First-principles data

Within SevenNet-l3i5 (machine-learned potential), InAlO3 (Cm, #8) is found to have a volume per atom of 11.8 Å^3/atom.
Sr2Ag2AsPb (P-6m2) was studied in MACE-MPA-0 (machine-learned potential), where its volume per atom equals 28.5 Å^3/atom.